DFT results

With r2SCAN on rescaled PBEsol geometries, we obtain for a free-standing 0.68 nm thick (111) film of Pt [Fm-3m] (3 atomic layers, with 7.5 N atoms/nm² adsorbed in an ordered layer on the top face) (remark: not checked against measurements) an energy of adsorption per nitrogen atom from 1/2 N2, negative when bound, neglecting zero-point vibrations of 0.64 eV.